First-principles data

Calculations on C4H10N10O8P2Zn3 (C2/c, No. 15) with r2SCAN+rVV10 shifted to the HSE06 gap yield a refractive index at long wavelengths of 1.69, an electronic permittivity of 2.85, a refractive index at 589 nm of 1.71, a birefringence at long wavelengths of 0.104, a birefringence at 589 nm of 0.111 and a Abbe number of 48.
Calculations on C4H14F5N2Sc (Ibam) with r2SCAN+rVV10 shifted to the HSE06 gap yield a refractive index at long wavelengths of 1.51, an electronic permittivity of 2.27, a refractive index at 589 nm of 1.51, a birefringence at long wavelengths of 0.008, a birefringence at 589 nm of 0.009 and a Abbe number of 85.
Calculations on BiCuW2O8 (bismuth copper tungsten oxide) (P-1, No. 2) with r2SCAN shifted to the HSE06 gap yield a refractive index at long wavelengths of 2.37, an electronic permittivity of 5.63, a refractive index at 589 nm of 2.56, a birefringence at long wavelengths of 0.336, a birefringence at 589 nm of 0.486 and an onset of direct absorption at 1 per μm of 2.56 eV.
With r2SCAN+U shifted to the HSE06 gap, we obtain for Mg2Nb2VO8 (magnesium niobium vanadium oxide) (C2/c, No. 15) a refractive index at long wavelengths of 2.22, an electronic permittivity of 4.93, a refractive index at 589 nm of 2.70, a birefringence at long wavelengths of 0.052, a birefringence at 589 nm of 0.256 and an onset of direct absorption at 1 per μm of 2.02 eV.
Calculations on AuN12Rb (C2/c, No. 15) with r2SCAN shifted to the HSE06 gap yield a refractive index at long wavelengths of 2.04, an electronic permittivity of 4.18, a refractive index at 589 nm of 2.21, a birefringence at long wavelengths of 0.758, a birefringence at 589 nm of 0.980 and an onset of direct absorption at 1 per μm of 2.74 eV.
Calculations on Tl2RhF6 (P-3m1) with r2SCAN shifted to the HSE06 gap yield a refractive index at long wavelengths of 1.92, an electronic permittivity of 3.68, a refractive index at 589 nm of 2.06, a birefringence at long wavelengths of 0.012, a birefringence at 589 nm of 0.043 and an onset of direct absorption at 1 per μm of 1.84 eV.
Calculations on K4CuAgAs2 (potassium copper silver arsenide) (C2/m, No. 12) with r2SCAN+rVV10 shifted to the HSE06 gap yield a refractive index at long wavelengths of 2.52, an electronic permittivity of 6.37, a refractive index at 589 nm of 3.07, a birefringence at long wavelengths of 0.423, a birefringence at 589 nm of 0.842 and an onset of direct absorption at 1 per μm of 2.23 eV.
Calculations on Br2NbS2 (C2/m, No. 12) with r2SCAN+rVV10 shifted to the HSE06 gap yield a refractive index at long wavelengths of 2.46, an electronic permittivity of 6.08, a refractive index at 589 nm of 2.63, a birefringence at long wavelengths of 0.221, a birefringence at 589 nm of 0.319 and an onset of direct absorption at 1 per μm of 2.84 eV.
With r2SCAN+rVV10 shifted to the HSE06 gap, we obtain for TlAgI2 (thallium silver iodide) (I4/mcm, No. 140) a refractive index at long wavelengths of 2.49, an electronic permittivity of 6.22, a refractive index at 589 nm of 2.70, a birefringence at long wavelengths of 0.058, a birefringence at 589 nm of 0.058 and an onset of direct absorption at 1 per μm of 2.75 eV.
Calculations on SnAs4Te7 (P-3m1) with r2SCAN+rVV10 shifted to the HSE06 gap yield a refractive index at long wavelengths of 7.66, an electronic permittivity of 58.7, a refractive index at 589 nm of 4.98, a birefringence at long wavelengths of 0.602, a birefringence at 589 nm of 1.200 and an onset of direct absorption at 1 per μm of 0.47 eV.
Calculations on Li6ReO6 (P-1) with r2SCAN shifted to the HSE06 gap yield a refractive index at long wavelengths of 2.08, an electronic permittivity of 4.35, a refractive index at 589 nm of 1.28, a birefringence at long wavelengths of 0.122, a birefringence at 589 nm of 0.502 and an onset of direct absorption at 1 per μm of 1.65 eV.
With r2SCAN shifted to the HSE06 gap, we obtain for ordered Sn0.25Ge0.25Si0.5 (I-42d, No. 122) a refractive index at long wavelengths of 3.64, an electronic permittivity of 13.2, a refractive index at 589 nm of 4.63, a birefringence at long wavelengths of 0.015, a birefringence at 589 nm of 0.013 and an onset of direct absorption at 1 per μm of 1.89 eV.
With r2SCAN+rVV10 shifted to the HSE06 gap, we obtain for C6H11Cl2N3O10 (P-1, No. 2) a refractive index at long wavelengths of 1.65, an electronic permittivity of 2.73, a refractive index at 589 nm of 1.68, a birefringence at long wavelengths of 0.195, a birefringence at 589 nm of 0.216 and a Abbe number of 37.
With r2SCAN shifted to the HSE06 gap, we obtain for CaCd2P2 (calcium cadmium phosphide) (P-3m1, No. 164) a refractive index at long wavelengths of 3.12, an electronic permittivity of 9.72, a refractive index at 589 nm of 3.66, a birefringence at long wavelengths of 0.002, a birefringence at 589 nm of 0.006 and an onset of direct absorption at 1 per μm of 1.66 eV.
Calculations on C6CoN6NaRb2 (P2_1/c, No. 14) with r2SCAN shifted to the HSE06 gap yield a refractive index at long wavelengths of 1.60, an electronic permittivity of 2.56, a refractive index at 589 nm of 1.62, a birefringence at long wavelengths of 0.008, a birefringence at 589 nm of 0.009 and a Abbe number of 52.
With r2SCAN shifted to the HSE06 gap, we obtain for rhabdophane-type NdO4P a refractive index at long wavelengths of 1.65, an electronic permittivity of 2.72, a refractive index at 589 nm of 1.66, a birefringence at long wavelengths of 0.060, a birefringence at 589 nm of 0.063 and a Abbe number of 62. In the lab, NdO4P (monazite, P21/c) shows a refractive index of 1.86 (at 589 nm, greatest principal value, natural mineral).
Calculations on Sr2AuP (strontium gold phosphide) (P2_1/m, No. 11) with r2SCAN+rVV10 shifted to the HSE06 gap yield a refractive index at long wavelengths of 3.34, an electronic permittivity of 11.2, a refractive index at 589 nm of 4.17, a birefringence at long wavelengths of 0.072, a birefringence at 589 nm of 1.357 and an onset of direct absorption at 1 per μm of 1.43 eV.
Calculations on Ba2ErPuO6 (C2/m) with r2SCAN shifted to the HSE06 gap yield a refractive index at long wavelengths of 2.01, an electronic permittivity of 4.04, a refractive index at 589 nm of 2.05, a birefringence at long wavelengths of 0.016, a birefringence at 589 nm of 0.017 and a Abbe number of 33.
With r2SCAN shifted to the HSE06 gap, we obtain for Ca2AlNbO6 (P21/c) a refractive index at long wavelengths of 2.03, an electronic permittivity of 4.13, a refractive index at 589 nm of 2.08, a birefringence at long wavelengths of 0.011, a birefringence at 589 nm of 0.012 and a Abbe number of 31.
With r2SCAN+rVV10 shifted to the HSE06 gap, we obtain for NaAgSr2Cl6 (sodium silver strontium chloride) (R3, No. 146) a refractive index at long wavelengths of 1.68, an electronic permittivity of 2.81, a refractive index at 589 nm of 1.70, a birefringence at long wavelengths of 0.010, a birefringence at 589 nm of 0.011 and a Abbe number of 46.
With r2SCAN+rVV10 shifted to the HSE06 gap, we obtain for KNa2GaI4 (potassium sodium gallium iodide) (P2/m, No. 10) a refractive index at long wavelengths of 2.01, an electronic permittivity of 4.02, a refractive index at 589 nm of 2.10, a birefringence at long wavelengths of 0.034, a birefringence at 589 nm of 0.043 and a Abbe number of 15.
Calculations on C2H5N5 (P2_1/c, No. 14) with r2SCAN+rVV10 shifted to the HSE06 gap yield a refractive index at long wavelengths of 1.72, an electronic permittivity of 2.97, a refractive index at 589 nm of 1.75, a birefringence at long wavelengths of 0.306, a birefringence at 589 nm of 0.326 and a Abbe number of 40.
With r2SCAN+rVV10 shifted to the HSE06 gap, we obtain for BCsSe3 (P2_1/c, No. 14) a refractive index at long wavelengths of 2.22, an electronic permittivity of 4.91, a refractive index at 589 nm of 2.34, a birefringence at long wavelengths of 0.353, a birefringence at 589 nm of 0.474 and a Abbe number of 10.
With r2SCAN+rVV10 shifted to the HSE06 gap, we obtain for Nb2Te9 (niobium telluride) (P-1, No. 2) a refractive index at long wavelengths of 3.71, an electronic permittivity of 13.7, a refractive index at 589 nm of 3.63, a birefringence at long wavelengths of 0.942, a birefringence at 589 nm of 0.141 and an onset of direct absorption at 1 per μm of 1.04 eV.
With r2SCAN shifted to the HSE06 gap, we obtain for K2Be2O3 (potassium beryllium oxide) (P2_1/c, No. 14) a refractive index at long wavelengths of 1.61, an electronic permittivity of 2.60, a refractive index at 589 nm of 1.63, a birefringence at long wavelengths of 0.020, a birefringence at 589 nm of 0.021 and a Abbe number of 55.
Calculations on FeGeO3 clinopyroxene (C2/c) with r2SCAN+U shifted to the HSE06 gap yield a refractive index at long wavelengths of 1.92, an electronic permittivity of 3.68, a refractive index at 589 nm of 1.97, a birefringence at long wavelengths of 0.039, a birefringence at 589 nm of 0.045 and an onset of direct absorption at 1 per μm of 3.38 eV.
Calculations on FeLi4O12Po3 (P2, No. 3) with r2SCAN shifted to the HSE06 gap yield a refractive index at long wavelengths of 2.52, an electronic permittivity of 6.36, a refractive index at 589 nm of 2.72, a birefringence at long wavelengths of 0.302, a birefringence at 589 nm of 0.584 and an onset of direct absorption at 1 per μm of 1.15 eV.
Calculations on Mg2O8Se3 (C2/c, No. 15) with r2SCAN shifted to the HSE06 gap yield a refractive index at long wavelengths of 1.81, an electronic permittivity of 3.26, a refractive index at 589 nm of 1.84, a birefringence at long wavelengths of 0.180, a birefringence at 589 nm of 0.203 and a Abbe number of 34.
With r2SCAN+rVV10 shifted to the HSE06 gap, we obtain for CuOs2F12 (copper osmium fluoride) (P-1, No. 2) a refractive index at long wavelengths of 1.73, an electronic permittivity of 3.00, a refractive index at 589 nm of 1.78, a birefringence at long wavelengths of 0.066, a birefringence at 589 nm of 0.099 and a Abbe number of 16.
With r2SCAN+U shifted to the HSE06 gap, we obtain for FO5V3 (Amm2, No. 38) a refractive index at long wavelengths of 2.65, an electronic permittivity of 7.00, a refractive index at 589 nm of 3.52, a birefringence at long wavelengths of 0.524, a birefringence at 589 nm of 1.292 and an onset of direct absorption at 1 per μm of 1.77 eV.
With r2SCAN+U shifted to the HSE06 gap, we obtain for Li7Ni5O12 (C2) a refractive index at long wavelengths of 2.57, an electronic permittivity of 6.63, a refractive index at 589 nm of 2.77, a birefringence at long wavelengths of 0.318, a birefringence at 589 nm of 0.335 and an onset of direct absorption at 1 per μm of 1.97 eV.
Calculations on C16H14Br2S2 (P1, No. 1) with r2SCAN+rVV10 shifted to the HSE06 gap yield a refractive index at long wavelengths of 1.87, an electronic permittivity of 3.50, a refractive index at 589 nm of 1.92, a birefringence at long wavelengths of 0.279, a birefringence at 589 nm of 0.317 and a Abbe number of 23.